## As2 Cs1 K2 Rb3 [P3m1], at 2 GPa
HSE06 results
computed minimum direct energy gap: 0.900 eV

## B2 Cu1 La1 Ru1 [I-4m2]
PBEsol results
atomic volume: 14 Å³ per atom

## Al1 Ni1 Ta1 [Imma]
HSEsol results
softest optical mode frequency at q = 0 (negative if unstable): 69.63 cm⁻¹

## Ga1 Rh2 Ti1 [I4/mmm]
PET-OMat-S (machine-learned potential) results
E_f: -0.9 eV/atom

## NbRh [P4/mmm], +1.6% biaxial strain in the (100) plane
LDA results
density of states within about 0.2 eV of the Fermi energy: 0.824 states/eV per atom
average electron speed at the Fermi level: 6.174 10⁵ m/s
total energy per atom referenced to zero strain: 10.32 meV atom⁻¹
mean biaxial stress (tension positive): 7.103 GPa

## Mg1 Mo1 O4 [C2/c]
PBEsol results
remark: without LO-TO splitting
highest phonon wavenumber at q = 0 (without LO–TO splitting): 868 cm⁻¹

## I6 In2 Rb1 Y1 [R3]
HISS results
computed minimum direct energy gap: 3.119 eV

## Cd2 Mg2 S3 Te1 [R3m]
r²SCAN results
softest optical mode frequency at q = 0 (negative if unstable): 33.41 cm⁻¹

## In3AlSbAs3 [Cm]
HSE06 results
E_f: -0.4 eV/atom

## Mo1 V1 [Pm-3m]
r²SCAN results
remark: without LO-TO splitting
highest phonon wavenumber at q = 0 (without LO–TO splitting): 300 cm⁻¹

## Al3AsSb2 [P63mc]
PET-OMat-S (machine-learned potential) results
remark: without LO-TO splitting
highest phonon wavenumber at q = 0 (without LO–TO splitting): 353 cm⁻¹

## Ga2 Ge1 O4 [Ama2], +2% biaxial strain in the (010) plane, other dimensions held
PBEsol results
total (electronic + ionic) dielectric constant: 10